{"formula": "V2TaNbO8", "sg": "No. 6", "case": "without spin polarization", "xc": "DFT-LDA", "average DOS within approximately ±0.4 eV of the Fermi level [states/eV per atom]": 0.702}
{"formula": "NaPF6", "sg": "Fm-3m", "xc": "GLLB-SC", "remark": "doubtful: the pseudopotential, basis or grid may have caused an error", "average electron effective mass [m_0]": 0.77}